Simulation summary

- Sn₂CuNiLa(111) slab (P4/nmm), spin polarisation off: r2SCAN meta-GGA surface energy 1.14 J/m2
- Sr2Pd3Bi5 (Ibam), (121) surface: r2SCAN+rVV10 surface energy 0.62 J/m2